[RPBE on r2SCAN geometries] zirconium carbide in #225, vacancy-assisted Fe migration, on Zr's site, paired with a vacancy of Zr (remark: the same calculation in r2SCAN missed its lab check; a lower path may be missing): activation energy of diffusion at a fixed vacancy concentration = 2.05 eV